First-principles data

Task: estimate the BLYP result for La2ScAlO6 (No. 148) (remark: doubtful: it includes the strain energy of another functional's geometry).
Answer: energy relative to the composition-weighted average of LaAlO3 and LaScO3 in their R-3c forms 4.681 meV/atom